When Cmcm TiSi2 (021) on top of Fd-3m La2Hf2O7 (110) is calculated with r2SCAN+rVV10 with HSE06 band edges (remark: this method failed a lab check: a barrier's change between two metals on one substrate), the Schottky barrier height for electrons is 1.94 eV and the Schottky barrier height for holes is 3.96 eV.

When Ir2Si on Ga2AsP(110) is calculated with r2SCAN with HSE06 band edges (remark: this method failed its lab check), the Schottky barrier height for electrons is 0.76 eV and the Schottky barrier height for holes is 1.05 eV.

We ran r2SCAN+rVV10 with HSE06 band edges on P6/mmm LaCu2(10-10) on P42/mnm GeO2(100) (remark: this method failed a lab check: a barrier's change between two metals on one substrate) and found that its Schottky barrier height for electrons is -0.59 eV and its Schottky barrier height for holes is 4.34 eV.

We ran r2SCAN+rVV10 with HSE06 band edges on Ir(111) on CaTiO3(001) (orthorhombic perovskite structure) and found that its Schottky barrier height for electrons is 0.62 eV.

We ran r2SCAN with HSE06 band edges on a La3Sn7/AlSb (001) Schottky junction (remark: this method failed its lab check) and found that its Schottky barrier height for electrons is 0.45 eV and its Schottky barrier height for holes is 1.12 eV.

We ran r2SCAN+rVV10 with HSE06 band edges on P63/mcm Zr5Si3(10-10) on Fd-3m La2Hf2O7(110) (remark: this method failed a lab check: a barrier's change between two metals on one substrate) and found that its Schottky barrier height for electrons is 1.84 eV and its Schottky barrier height for holes is 4.06 eV.

When an YIn/ZnS (110) Schottky junction is calculated with r2SCAN with HSE06 band edges (remark: this method failed its lab check), the Schottky barrier height for electrons is 0.88 eV and the Schottky barrier height for holes is 2.48 eV.

When Fm-3m HoAs (100) on top of Cm B4C (010) is calculated with r2SCAN+rVV10 with HSE06 band edges (remark: this method failed a lab check: a barrier's change between two metals on one substrate; 4f levels left out), the Schottky barrier height for electrons is 2.23 eV and the Schottky barrier height for holes is 1.55 eV.

When a NbB2/AlGaN2 (10-10) Schottky junction is calculated with r2SCAN with HSE06 band edges (remark: this method failed its lab check), the Schottky barrier height for electrons is 1.35 eV and the Schottky barrier height for holes is 2.83 eV.

When a Co2B/diamond (100) Schottky junction is calculated with r2SCAN with HSE06 band edges (remark: this method failed its lab check), the Schottky barrier height for electrons is 4.39 eV and the Schottky barrier height for holes is 0.91 eV.

We ran r2SCAN with hybrid band edges on amorphous Si0.9Ga0.1O1.42N0.35 on a Si substrate (remark: a learned potential made the glass; this method failed its lab check) and found that its conduction-edge offset (insulator relative to the semiconductor) is 2.432 eV and its valence-edge offset (barrier for holes) is 3.837 eV.

We ran r2SCAN with HSE06 band edges on a Ca/AlGaSb2 (001) Schottky junction (remark: this method failed a lab check: a barrier's change between two contacts on one III–V crystal; this method failed a lab check: a barrier's change between two nitrides or other such compounds on Si or Ge) and found that its Schottky barrier height for electrons is 0.07 eV and its Schottky barrier height for holes is 0.78 eV.